Computed values

amorphous HfO2 with 6.7 OH per nm², reaction C6H15Si* + H2O → C6H16OSi + H* at a full inhibitor layer of butyl(dimethylamino)dimethylsilane (bound by SiMe2(nBu)(NMe2) + H* → SiC6H15* + C2H7N; 2.5 per nm²), 1.19 nm² cell, gas at 10 Pa by transition-state theory on rev-vdW-DF2//r2SCAN+rVV10 (remark: r2SCAN+rVV10 missed its lab check on layers' densities and losses; one patch of a glass that a learned potential made; other bonds change too; the loss may only thin the layer; the saddle may be that of another motion; with estimated vibrations) → log10 of the net rate per site in s⁻¹, ignoring competing reactions (150 °C) -2.6, log10 of the net rate per site in s⁻¹, ignoring competing reactions (250 °C) -1.8, log10 of the net rate per site in s⁻¹, ignoring competing reactions (350 °C) -1.4, log10 of the net rate per site in s⁻¹, ignoring competing reactions (450 °C) -1.1